- calcium fluoride (CaF<sub>2</sub>) (space group Pnma): GLLB-SC hole mass (harmonic mean over directions) 1.325 m_e
- monoclinic carbon tetrabromide, at 4 gigapascals: r²SCAN+D3(BJ) (remark: without LO-TO splitting) top optical phonon 667 cm-1